First-principles data

We ran HISS on interstitial Rh (Rhᵢ) in monoclinic HfO₂ (spin magnetic moments of 0 and 1 μB in charge states +1 and 0, respectively) (remark: one charge is never the lowest (negative U); a lower electronic state was found; such barriers missed their lab check, and real ones can be far lower) and found that its classical electron-capture energy barrier from the crossing of the configuration-coordinate curves, initial charge +1 is 0.01 eV and its electron capture barrier from Marcus theory (initial charge state +1) is 0.01 eV.